First-principles data

cubic In$_{2}$O$_{3}$, zinc-aluminum pair (Zn$_{In}$–Al$_{In}$), charge 0, spin 1/2, on the In site with 6 O at a mean 2.18 Å and the In site with 6 O at a mean 2.19 Å, about C1 symmetry, nucleus: In with 6 O at 2.12 to 2.24 Å, 2.24 Å from the atom with the most spin
functional: HSE06 hybrid DFT
remark: a lower, rearranged state exists
¹¹⁵In nuclear quadrupole coupling constant: -162 MHz
η$_{Q}$: 0.33
net spin within the atom's Voronoi cell: -0.007 electrons
local s-channel spin population (PAW-sphere projection): -0.004 electrons
spin-up minus spin-down p occupation in the atom's PAW sphere: -0.005 electrons